DFT results

r2SCAN+rVV10 run on monoclinic manganese rhodium chloride MnRhCl6 (C2), 2D sheet, 1 layer finished: cleavage energy = 0.22 J/m²